| Compound | Method | Remark | Hole barrier from the lower sheet into the upper [eV] |
|---|---|---|---|
| MoSSe/PbBi$_2$Te$_4$ bilayer | r²SCAN+rVV10 with HSE06 band edges | this method failed a lab check: barrier for holes | -0.00124 |
| LaOCl/antimonene bilayer | r²SCAN+rVV10 with HSE06 band edges | this method failed a lab check: barrier for holes | 3.21 |
| In2Se3-down/SnSe$_2$ bilayer | r²SCAN+rVV10 with HSE06 band edges | unreliable, as it has next to no gap; this method failed a lab check: barrier for holes | -0.956 |
| PbI$_2$/GeBi$_2$Te$_4$ bilayer | r²SCAN+rVV10 with HSE06 band edges | this method failed a lab check: barrier for holes | 1.45 |
| HfSSe/In2Se3-tet bilayer | r²SCAN+rVV10 with HSE06 band edges | this method failed a lab check: barrier for holes | 0.668 |
| MgI$_2$/CdPSe$_3$ bilayer | r²SCAN+rVV10 with HSE06 band edges | this method failed a lab check: barrier for holes | 0.534 |
| PbO/BiOI bilayer | r²SCAN+rVV10 with HSE06 band edges | this method failed a lab check: barrier for holes | -1.39 |
| MgBr$_2$/BiClTe bilayer | r²SCAN+rVV10 with HSE06 band edges | this method failed a lab check: barrier for holes | 2.11 |
| Mo$_{0.5}$W$_{0.5}$Se$_2$/ZrSe$_2$ bilayer | r²SCAN+rVV10 with HSE06 band edges | this method failed a lab check: barrier for holes | -0.509 |
| HfSeS/HfS$_2$ bilayer | r²SCAN+rVV10 with HSE06 band edges | this method failed a lab check: barrier for holes | -0.740 |
| MoTe2 on InSe | r²SCAN+rVV10 with HSE06 band edges | this method failed a lab check: barrier for holes | -1.31 |
| WSTe/Mo$_{0.75}$W$_{0.25}$Te$_2$ bilayer | r²SCAN+rVV10 with HSE06 band edges | this method failed a lab check: barrier for holes | -0.339 |
| GeH/SiH bilayer | r²SCAN+rVV10 with HSE06 band edges | this method failed a lab check: barrier for holes | -0.445 |
| PtSTe on ZrSe2 | r²SCAN+rVV10 with HSE06 band edges | unreliable, as it has next to no gap; this method failed a lab check: barrier for holes | -0.794 |
| PtTe$_2$/PdSe$_2$ bilayer | r²SCAN+rVV10 with HSE06 band edges | this method failed a lab check: barrier for holes | -1.32 |
| CaI$_2$/ZrS$_3$ bilayer | r²SCAN+rVV10 with HSE06 band edges | this method failed a lab check: barrier for holes | 0.460 |
| Cu$_2$WS$_4$/WSTe bilayer | r²SCAN+rVV10 with HSE06 band edges | this method failed a lab check: barrier for holes | 1.68 |
| GaTe/GeH bilayer | r²SCAN+rVV10 with HSE06 band edges | this method failed a lab check: barrier for holes | 0.521 |
| LaOBr on WTeS | r²SCAN+rVV10 with HSE06 band edges | this method failed a lab check: barrier for holes | 1.88 |
| CdBr$_2$/PdS$_2$ bilayer | r²SCAN+rVV10 with HSE06 band edges | this method failed a lab check: barrier for holes | 1.73 |
| PtS2 on MoTeS | r²SCAN+rVV10 with HSE06 band edges | this method failed a lab check: barrier for holes | 0.684 |
| AlOCl on SbI3 | r²SCAN+rVV10 with HSE06 band edges | this method failed a lab check: barrier for holes | 2.46 |
| AlOCl/In2Se3-oct bilayer | r²SCAN+rVV10 with HSE06 band edges | this method failed a lab check: barrier for holes | 1.98 |
| BN on GaS | r²SCAN+rVV10 with HSE06 band edges | this method failed a lab check: barrier for holes | -0.0985 |
| PtSeS/GaSe bilayer | r²SCAN+rVV10 with HSE06 band edges | this method failed a lab check: barrier for holes | 0.305 |
| PtTe$_2$/PtSe$_2$ bilayer | r²SCAN+rVV10 with HSE06 band edges | this method failed a lab check: barrier for holes | -1.12 |
| HfS$_2$/MoSi$_2$N$_4$ bilayer | r²SCAN+rVV10 with HSE06 band edges | this method failed a lab check: barrier for holes | 0.929 |
| ZrNBr on In2Se3-tet | r²SCAN+rVV10 with HSE06 band edges | this method failed a lab check: barrier for holes | 1.52 |
| PtSTe on PtSe2 | r²SCAN+rVV10 with HSE06 band edges | this method failed a lab check: barrier for holes | -0.655 |
| MoSTe/MoS$_2$ bilayer | r²SCAN+rVV10 with HSE06 band edges | this method failed a lab check: barrier for holes | -1.39 |
| PdS$_2$/WTeS bilayer | r²SCAN+rVV10 with HSE06 band edges | this method failed a lab check: barrier for holes | 0.186 |
| MoSeTe on HfS2 | r²SCAN+rVV10 with HSE06 band edges | unreliable, as it has next to no gap; this method failed a lab check: barrier for holes | -1.74 |